Ta3NbC4 (Pm-3m) was studied in PBEsol, where its calculated bandgap equals 0.0 eV.